Computed values

We ran DFT-HSE06 on Mn on Ga's site in wurtzite GaN (P63mc) and found that its total magnetization for charge state q = +2 is 2 Bohr magnetons, its total magnetization for charge state q = +1 is 3 Bohr magnetons, its total magnetization for charge state q = 0 is 4 Bohr magnetons and its total magnetization for charge state q = -1 is 5 Bohr magnetons.